Computed values

With DFT (r2SCAN), we obtain for tetragonal Sc3Pd2Mg (space group P4/mmm) (on the lattice of Sc3Pd2Zn) an orientationally averaged unscreened plasma frequency of 4.684 eV, a ħω_p,ab of 5.242 eV, an unscreened plasma frequency along c of 3.296 eV, a mean ρ_0 × λ over crystal directions of 11.45 10⁻¹⁶ Ω m², a ρλ figure of merit for basal-plane transport of 9.400 10⁻¹⁶ Ω m² and a ρλ figure of merit for c-axis transport of 20.28 10⁻¹⁶ Ω m².